Computed values

At the r²SCAN level, Mg2SnO4 in P-3m1 shows a G-modulus of 47 GPa and an elastic modulus of 123 GPa.

At the r²SCAN level, Hf6Co16Ge7 in Fm-3m shows a G-modulus of 108 GPa and an elastic modulus of 271 GPa.

According to GGA-PBEsol, cubic Pt6SrAs2 in Pa-3, #205 has a G-modulus of 44 GPa and an elastic modulus of 121 GPa.

At the GGA-PBEsol level, Cu5Ge in R32 shows a G-modulus of 47 GPa and an elastic modulus of 129 GPa.

At the r²SCAN level, hexagonal Zn2Ag3K in P6/mmm, #191 shows a G-modulus of 20 GPa and an elastic modulus of 54 GPa.

According to r²SCAN, monoclinic AgPS3 in C2/m, #12 has a G-modulus of 8 GPa and an elastic modulus of 21 GPa.

According to r²SCAN+rVV10, tetragonal CdCaSe2 in P-4m2, #115 has a G-modulus of 6 GPa and an elastic modulus of 18 GPa.

According to r²SCAN, isokite (CaMgPO4F) has a G-modulus of 46 GPa and an elastic modulus of 121 GPa.

At the r²SCAN+rVV10 level, monoclinic GaLaSe2 in Pm, #6 shows a G-modulus of 40 GPa and an elastic modulus of 100 GPa.

At the r²SCAN level, hexagonal Ni4YB in P6/mmm, #191 shows a G-modulus of 83 GPa and an elastic modulus of 216 GPa.

According to r²SCAN, YAu in Cmcm has a G-modulus of 16 GPa and an elastic modulus of 47 GPa.

According to r²SCAN, orthorhombic MnCa3N3 in Cmcm, #63 has a G-modulus of 56 GPa and an elastic modulus of 141 GPa.

As measured, VC (Fm-3m) has a shear modulus of 159 GPa and a Young's modulus of 422 GPa. At the r²SCAN level, rock-salt vanadium monocarbide in Fm-3m, #225 shows a G-modulus of 229 GPa and an elastic modulus of 555 GPa.

According to r²SCAN+U, monoclinic NiLi2O2F in C2/m, #12 has a G-modulus of 74 GPa and an elastic modulus of 182 GPa.

At the r²SCAN level, Zr2MoIn in P4/mmm shows a G-modulus of 48 GPa and an elastic modulus of 127 GPa.

At the r²SCAN+U level, monoclinic WMnSr2O6 in P21/c, #14 shows a G-modulus of 64 GPa and an elastic modulus of 166 GPa.

According to r²SCAN, cubic potassium thioantimonite (K3SbS3) in P213, #198 has a G-modulus of 10 GPa and an elastic modulus of 24 GPa.

According to r²SCAN+rVV10, hexagonal Co3ZrB2 in P6/mmm, #191 has a G-modulus of 147 GPa and an elastic modulus of 373 GPa.

According to GGA-PBEsol, tetragonal In5Ir in I4/mcm, #140 has a G-modulus of 25 GPa and an elastic modulus of 69 GPa.

According to r²SCAN, tetragonal Bi3Np in I4/mmm, #139 has a G-modulus of 16 GPa and an elastic modulus of 43 GPa.

According to r²SCAN, tetragonal Nb4RbHO5 in P4/mmm, #123 has a G-modulus of 103 GPa and an elastic modulus of 251 GPa.

According to r²SCAN+U, rhombohedral Fe8CoZn3O16 in R3m, #160 has a G-modulus of 74 GPa and an elastic modulus of 196 GPa.

At the r²SCAN level, cubic ZnNi12Fe3 in Im-3m, #229 shows a G-modulus of 103 GPa and an elastic modulus of 264 GPa.

At the r²SCAN+rVV10 level, Y3AsTe3 in P21/m shows a G-modulus of 28 GPa and an elastic modulus of 70 GPa.